Computed values

formula & symmetry & case & measured & method & remark & surface energy σ [J/m2] \\
\hline
W4Mo & C2/m & (100) surface, 19.3 Å film & - & r2SCAN+rVV10 & doubtful: it includes the strain energy of another functional's geometry & 4.08 \\
γ-MoC & - & (11-20) slab, 8.8 Å thick film & - & revPBE & doubtful: it includes the strain energy of another functional's geometry & 3.17 \\
AlN & - & (10-10) slab, 10.8 Å thick film & - & PBE & - & 2.12 \\
NbC & P6_3/mmc & (11-20) slab, 4.7 Å thick film & NbC (Fm-3m): mean surface energy = 2.35 J/m² & PBEsol & - & 3.44 \\